When SrCoSi [P4/nmm] is calculated with HSE06, the bulk elastic modulus is 42 GPa.
We ran PET-OMAD-S (machine-learned potential) on BaPb3Te4 [Cmmm] and found that its Hill shear modulus is 19.33 GPa, its Hill-averaged Young's modulus is 48.70 GPa, its Voigt-Reuss-Hill Poisson ratio ν_VRH is 0.260, its polycrystalline P-wave velocity is 2.840 km s⁻¹, its speed of sound (shear waves, polycrystal) is 1.618 km s⁻¹ and its Debye temperature from elastic constants is 162.6 K.
When NaRhF₆ [#148] is calculated with r2SCAN (remark: doubtful: two programs disagree under PBEsol), the lowest optical phonon frequency at Γ (imaginary shown as negative) is -856.8 cm-1.
We ran r2SCAN on BaCF [#12] (+2.4% equibiaxial strain in (001)) and found that its static dielectric constant is 9.